Calculated properties

formula	symmetry	functional	remark	formation energy referenced to the Pm phases of InGa₃As₂Sb₂ and InAl₃As₂Sb₂ [meV/atom]
InAlGa₂As₂Sb₂	No. 6	RPBE	doubtful: it includes the strain energy of another functional's geometry	0.621